Within r²SCAN, LaScO3 in P6_3/mmc, No. 194 is found to have a 2p-projected electron count per O site in the occupied bands of 4.9 and a mean energy of the filled oxygen 2p states measured from the valence band edge of -1.59 eV.